DFT results

r2SCAN+rVV10 predicts that monoclinic Ga5Sb4Bi in Cm (remark: doubtful: it includes the strain energy of another functional's geometry) has an E_form of -0.14 eV atom⁻¹.

revTPSS gives tetragonal Pb2TiSnO6 in P4mm (+3.6% biaxial strain in the (110) plane) a computed band gap Eg of 1.52 eV.

SCAN gives hexagonal Ta2Nb3N5 in P-6m2 (remark: doubtful: it includes the strain energy of another functional's geometry) an E_form of -1.26 eV atom⁻¹.

PBE gives monoclinic PdNiSi2 in P2_1/m an E_form of -0.50 eV atom⁻¹.

rev-vdW-DF2 gives monoclinic Sn3ZnO4 in Cm a lattice constant a of 5.538 Å, a b lattice parameter of 4.181 Å, a unit-cell edge length c of 22.98 Å, a ρ of 6.061 g cm⁻³, a mean NN distance of 2.157 Å and an interaxial angle β in the conventional cell of 90.58 degrees.

PET-MAD-S 1.6 (machine-learned potential) predicts that Ge in P43212 has a C44 of 43.84 GPa, a ν_VRH of 0.200, an empirically estimated Vickers hardness of 6.372 GPa, a longitudinal acoustic velocity (polycrystalline average) of 4.412 km/s, a shear sound speed (polycrystalline) of 2.701 km/s and a θD from the mean sound velocity of 322.6 K. Experimentally, Ge (Fd-3m) has a Poisson's ratio of 0.28, a microindentation hardness of 7.644 GPa, a longitudinal speed of sound of 5400 m/s, or 5.4 km/s (low frequency), a transverse speed of sound of 3.18 km/s (298 K, quasi-isotropic) and a Debye temperature of 362 K (below 4 K).

r2SCAN gives tetragonal GeBiSbTe4 in I-4m2 an atomic volume of 32.9 Å3/atom.

r2SCAN gives Ca4HfN4 in P-1 (-1% biaxial strain in the (100) plane) an electron effective mass m* of 0.42 m0.

SevenNet-0 (machine-learned potential) predicts that tetragonal YLuO3 in I4/mcm has an atomic volume of 13.9 Å3/atom.

PBE gives tetragonal Ba4PbSn5O15 in P4/mmm (+2% biaxial strain in the (001) plane) a lattice constant a of 4.261 Å, a unit-cell edge length c of 20.63 Å, a ρ of 7.051 g cm⁻³, a mean NN distance of 2.268 Å, a shortest bond length from Sn to its first coordination sphere of 2.026 Å and a maximum first-shell Sn–neighbour separation r_max of 2.130 Å.

GFN1-xTB (tight binding) predicts that monoclinic NbW6 in C2/m has a lowest optical phonon frequency at Γ (imaginary shown as negative) of 86.30 cm-1.

PBE0@PBE gives a freestanding sheet of Sn3PbS2Se2 (remark: doubtful) an E_vac − E_CBM of 2.77 eV.